First-principles data

- layered LiCoO2 [R-3m]: WC calculated minimum direct band gap 1.054 eV